Simulation summary

- ferroelectric o-phase (Pca21) Hf0.5Zr0.5O2 (001) layer between two grounded N-terminated TiN (111) contacts, thickness 8 cation planes, ordered alloy, rock-salt TiN strained to the film's in-plane lattice, abrupt single-domain, P relative to the cubic fluorite reference, top interface reduced by 1/2 O per outermost cation, P oriented away from the top interface: TASK on r2SCAN+rVV10 geometries (remark: not checked against measurements; an electrode reconstructed in the reference capacitor) Φn(top interface) − Φn(stoichiometric top interface) -0.33 eV
- ferroelectric o-phase (Pca21) Hf0.5Zr0.5O2 (001) layer between two grounded O-terminated IrO2 (100) contacts, 8 cation planes thick, ordered alloy, rutile IrO2 strained to fit the film, abrupt single-domain model, polarization counted from cubic fluorite, with 1 O added for each outermost cation at its top interface, polarized away from the top interface: r2SCAN+rVV10 (remark: not checked against measurements; the film became distorted at an interface; the reference film became distorted at an interface) Φn(top interface) − Φn(stoichiometric top interface) 0.27 eV
- a shorted capacitor of polar (Pca21) ZrO2 (001) between Ti-ended TiN(111) electrodes, 8 cation planes thick, rock-salt TiN strained to fit the film, abrupt single-domain model, polarization counted from cubic fluorite, with 1 O removed for each outermost cation at its top interface, polarized away from the top interface: LDA on r2SCAN+rVV10 geometries (remark: not checked against measurements; a band edge is near the Fermi level in r2SCAN+rVV10, so carriers may spill into the film; electrons in the film probably pin an interface's barrier; a band edge is near the Fermi level in r2SCAN+rVV10, so carriers may spill into the film in the reference capacitor; electrons in the film probably pin an interface's barrier in the reference capacitor) Φn(top interface) − Φn(stoichiometric top interface) 0.22 eV
- MFM capacitor at 0 V (ferroelectric: Pca21 Hf0.5Zr0.5O2 (001), both electrodes: Si-terminated CoSi2 (001)), 8 cation planes thick, ordered alloy, fluorite-type CoSi2 strained to fit the film, abrupt single-domain model, polarization counted from cubic fluorite, with 1/2 H added for each outermost cation at its top interface, polarized toward the top interface: PBEsol on r2SCAN+rVV10 geometries (remark: not checked against measurements; the electrode is strained by up to 5.1%) Φn(top interface) − Φn(stoichiometric top interface) -0.45 eV
- Mo/o-ZrO2/Mo stack in short circuit ((001)-oriented Pca2_1 film, (110)-oriented metal), 8 cation planes thick, bcc Mo strained to fit the film, abrupt single-domain model, polarization counted from cubic fluorite, with 1/2 O removed and 1/2 F added for each outermost cation at its top interface, polarized away from the top interface: RPBE on r2SCAN+rVV10 geometries (remark: not checked against measurements) Φn(top interface) − Φn(stoichiometric top interface) -0.01 eV